triclinic Ag3AuAl4S2Te6 (space group P1) by DFT-r2SCAN → effective mass of electrons 0.15 m_0
Nb5Ir4Rh (space group P4/mmm) by optB88-vdW (remark: doubtful: it includes the strain energy of another functional's geometry) → heat of formation -0.54 eV/atom
cubic KHgTlTe (space group F-43m), point defect As(Te), 1 in 8 by DFT-HSE06 (remark: doubtful: it includes the strain energy of another functional's geometry) → substitution energy 2.21 eV
Sc4NiIn3 (space group P4/mmm) by DFT-PBEsol → near-Fermi-level density of states (DOS, window half-width ≈ 0.4 eV) 0.708 states/eV per atom, spin polarisation in the vicinity of the Fermi level 8.51 %, largest single-site spin moment (m_max) 0.317 μ_B
CsLaTe2 (space group R-3m) by BEEF-vdW → calculated direct band gap 2.188 eV
rhombohedral Ir4Co (space group R-3m) by DFT-PBEsol → second-order elastic constant C13 167.6 GPa, second-order elastic constant C33 670.3 GPa, second-order elastic constant C44 190.0 GPa, largest single-site spin moment (m_max) 1.516 μ_B, Poisson's ratio (Voigt–Reuss–Hill average) 0.241, longitudinal wave speed cL in a polycrystal 5.599 km/s
trigonal NaIrS2 (space group P-3m1) by PET-MAD-S 1.6+D3(BJ) (machine-learned potential) → Hill-averaged shear modulus GH 46.80 GPa, polycrystalline Young's modulus (Hill) 117.1 GPa, second-order elastic constant C11 164.0 GPa, second-order elastic constant C12 55.25 GPa, second-order elastic constant C13 43.39 GPa, second-order elastic constant C33 109.8 GPa
tetragonal LaIr2GaGe (100) (space group P4/nmm), 12.6 Å film by MS-PBEl → WF 3.67 eV
orthorhombic BaMg2Au (space group Cmcm) by DFT-PBEsol → near-Fermi-level density of states (DOS, window half-width ≈ 0.2 eV) 0.531 states/eV per atom, Hill-averaged shear modulus GH 20.22 GPa, polycrystalline Young's modulus (Hill) 50.78 GPa, Poisson's ratio (Voigt–Reuss–Hill average) 0.256, longitudinal wave speed cL in a polycrystal 3.242 km/s, polycrystalline transverse sound velocity 1.858 km/s
cubic CoNiAs (110) (space group F-43m), 9.5 Å film by DFT-r2SCAN → calculated energy band gap 0.00 eV
tetragonal Mg4ScZn5 (space group P4/mmm), point defect Zn(Sc)^{0}, 40-atom cell, from the pure elements by DFT-PBEsol → defect formation energy 0.91 eV
tetragonal Ba4SbTe2Br (space group I4/mmm) by DFT-r2SCAN → atomic volume 43.3 A^3/atom